According to r²SCAN, the Hf-Zn-Al compound HfZnAl₂ (space group I4/mmm, #139) has a crystal density of 7.40 g/cm³, an energy relative to competing phases of 79 meV per atom, a cohesive energy of 4.10 eV atom⁻¹ and a density of states at the Fermi level of 0.32 per eV per atom.